Calculated properties

r²SCAN predicts that the CaLaCo4As4 (1 0 1) surface (space group P4/mmm) (film thickness 14.8 Å) (remark: doubtful: the cells may be in different spin or electronic states, so their differences needn't come from the stated change) has a work function of 4.57 eV. LDA gives the ScVO3 (10-11) surface (space group R-3) (film thickness 8.5 Å) a work function of 3.27 eV. HSE06 predicts that the Y4CN (1 1 0) surface (space group Imma) (film thickness 10.0 Å) has a work function of 2.52 eV. HSE06 predicts that the (100) surface of RuB (space group Immm) (5.8 Å film) has a work function of 4.61 eV. BEEF-vdW gives the Hf3Mn2Pd (1 1 0) surface (space group P4/mmm) (film thickness 9.0 Å) (remark: doubtful: the cells may differ in a second way, such as a distortion that only some of them made, so their differences needn't come from the stated change) a work function of 4.17 eV. HSE06 predicts that the IrNi5Zn4 (1 0 1) surface (space group P4/mmm) (film thickness 7.8 Å) has a work function of 4.14 eV. HSE06 predicts that the HfAu5 (1 0 0) surface (space group C2/m) (film thickness 4.4 Å) has a work function of 4.70 eV. PBEsol predicts that the Hf3ZrC2N2 (0 1 0) surface (space group C2/m) (film thickness 6.5 Å) has a work function of 3.44 eV.